The Cu-Sn pair (Cu(i)–Sn(Hf)) in monoclinic HfO2 (ground-state configuration in each charge state) was studied in HSE06 (remark: not checked against measurements), where its relaxation volume (charge +2, Fermi level at the valence band top) equals 7.1 Å³ and its relaxation volume (charge +2, Fermi level at the conduction band bottom) equals 7.3 Å³.
B on Si's site next to Sc on Si's site in 4H-SiC [P63mc] (in its lowest form at each charge) was studied in r²SCAN (remark: not checked against measurements), where its relaxation volume (charge 0) equals 0.0 Å³, its slope of the formation energy with tensile biaxial strain in the (001) plane (charge 0) equals 15 meV/%, its slope of the formation energy with tensile strain under uniaxial stress along [100] (charge 0, minimum over orientations) equals -100 meV/% and its slope of the formation energy with tensile strain under uniaxial stress along [100] (charge 0, maximum over orientations) equals 126 meV/%.